Simulation summary

[r2SCAN+rVV10] shorted metal-ferroelectric-metal structure of Pca2_1 HfO2(001) with O-terminated RuO2(100) as top and bottom electrodes, 8 cation planes thick, rutile RuO2 strained to fit the film, abrupt single-domain model, polarization counted from cubic fluorite, at the interface that the polarization points toward (remark: not checked against measurements; an electrode reconstructed; the film reconstructed here): areal density of contacts from the film's Hf to the electrode's Ru = 15.3 per nm², shortest length of contacts from the film's Hf to the electrode's Ru = 2.68 Å, mean length of contacts from the film's Hf to the electrode's Ru = 3.27 Å
[r2SCAN+rVV10] ferroelectric o-phase (Pca21) Hf0.5Zr0.5O2 (111) layer between two grounded Ru (0001) contacts, 10 cation planes thick, ordered alloy, hcp Ru strained to fit the film, abrupt single-domain model, polarization counted from cubic fluorite, at the interface that the polarization points away from (remark: not checked against measurements): areal density of contacts from the film's Hf to the electrode's Ru = 15.5 per nm², shortest length of contacts from the film's Hf to the electrode's Ru = 3.00 Å, mean length of contacts from the film's Hf to the electrode's Ru = 3.43 Å